First-principles data

formula & space group & case & method & remark & result & observed \\
\hline
monoclinic Y₆Sb₅Te & C2/m & - & r2SCAN & - & bulk modulus 64 GPa & - \\
monoclinic SbSiSe & C2/m & - & r²SCAN+rVV10 & - & formation energy -0.16 eV/atom & - \\
rhombohedral CsMgH₃ & R-3m & - & r2SCAN & - & volume 16.6 Å³/atom & - \\
Mn2RhPb & I-4m2 & double counting: fixed, bands: pbesol, kelvin: 600 & PBEsol+DMFT at 600 K with a fixed double counting, paramagnetic & - & paramagnet's gap by DMFT 0.0 eV; paramagnet's largest lasting local moment along one axis by DMFT 3.58 μB; largest instantaneous local moment along one axis by DMFT 3.73 μB & - \\
hexagonal Sc₆Co₂Ge & P-62m & - & r2SCAN & - & density 4.30 g/cm³; energy above competing phases 172 meV/atom; cohesive energy 4.40 eV/atom; states at Fermi level 0.79 per eV per atom & - \\
SrO2 & Immm & - & HSE06 & - & theoretical band gap 4.25 eV & - \\
hexagonal Mn₂RhC & P6₃/mmc & - & r2SCAN & - & shear modulus 96 GPa; Young's modulus 248 GPa & - \\
rhombohedral Fe₆Zn (10-17) surface & R-3m & - & r2SCAN & - & surface energy 2.27 J/m2 & - \\
monoclinic Sr₂FeTaO₆ & P2₁/c & - & r²SCAN+U & - & largest atomic moment 4.03 μB; magnetisation 0.00 T; lead of parallel spins over the best other order -23 meV per magnetic atom & - \\
rocksalt MgSe & Fm-3m & - & diffusion Monte Carlo on cohesion (with LDA's fixed nodes) & - & cohesive energy by diffusion Monte Carlo 3.53 eV per atom & MgSe (phase not stated): cohesive energy = 662 kJ/mol (heats of formation) \\
half-Heusler MgCuBi (331) surface & - & - & r2SCAN & - & surface energy 0.75 J/m2 & - \\
orthorhombic Na₂CuP & Cmcm & - & HSE06 & - & theoretical least direct gap 1.49 eV & - \\
SrO & Pm-3m & (310) surface & r2SCAN & perhaps lowered by a distortion & surface energy 0.69 J/m2 & - \\
Ba2HBr2F & P4/nmm & - & first-order quasi-harmonic phonons in HSE06 (with r²SCAN's k-mesh correction) & - & share of the positive part of the expansion at 300 K that modes with a negative Grüneisen parameter cancel, by HSE06 0.00 %; thermal expansion along a at 300 K by HSE06 26.4 10⁻⁶/K; thermal expansion along b at 300 K by HSE06 26.4 10⁻⁶/K; thermal expansion along c at 300 K by HSE06 22.4 10⁻⁶/K; lowest thermal expansion in any direction at 300 K by HSE06 22.4 10⁻⁶/K; highest thermal expansion in any direction at 300 K by HSE06 26.4 10⁻⁶/K & - \\
triclinic Ca₄Ti₄O₁₁ (100) surface & P1 & - & r2SCAN & - & surface energy 1.13 J/m2 & - \\
Ba4Bi2O9 & P-1 & - & HSE06 & - & theoretical least direct gap 2.24 eV & - \\
Heusler Ni2MnSb & Fm-3m & (111) surface & r2SCAN & - & work function 4.85 eV & - \\
Cs2SiCl6 & Fm-3m & - & r²SCAN+rVV10 & - & density 3.28 g/cm³; energy above competing phases -15 meV/atom; cohesive energy 3.47 eV/atom & - \\
rhombohedral AlSi₆P & R3m & - & r2SCAN & - & net magnetic moment 0.00 μB/atom & - \\
AgZn2AlS4 & I-4 & - & r2SCAN & - & volume 20.4 Å³/atom & - \\
orthorhombic NaLa(CO₃)₂ (001) surface & Pmc2₁ & - & r²SCAN+rVV10 & - & surface energy 0.70 J/m2 & - \\
AuBe5-type HfNi₅ (210) surface & - & - & r2SCAN & - & surface energy 2.56 J/m2 & - \\
cubic LaBi & Fm-3m & - & r2SCAN & - & density 7.80 g/cm³; energy above competing phases -276 meV/atom; states at Fermi level 0.07 per eV per atom & - \\
Ca3(BO3)As & P63/mmc & - & r2SCAN & - & volume 16.9 Å³/atom & - \\
trigonal Al₂VF₉ & P-3m1 & - & r²SCAN+U & the magnetic order is undecided & net magnetic moment 0.17 μB/atom & - \\
Tb3Ni6Sn5 & Immm & - & r2SCAN & - & formation energy -0.52 eV/atom & - \\
Ge2Te3 & P-31m & - & r²SCAN+rVV10 & - & shear modulus 13 GPa; Young's modulus 35 GPa & - \\
monoclinic SrNiPdBi₂ (010) surface & P2₁/m & no spin & r2SCAN & - & surface energy 0.63 J/m2 & - \\
monoclinic CuMgInTe₃ & Cm & - & r2SCAN & - & formation energy -0.57 eV/atom & - \\
monoclinic CuMn₂O₅ & C2/c & - & r²SCAN+U+rVV10 & - & shear modulus 100 GPa; Young's modulus 258 GPa & - \\
cubic perovskite AgMgF₃ & Pm-3m & - & HSE06 & - & theoretical least direct gap 4.93 eV; theoretical band gap with spin-orbit coupling 4.06 eV & - \\
Ga2Si2O7 & P21/c & - & r2SCAN & - & formation energy -2.56 eV/atom & - \\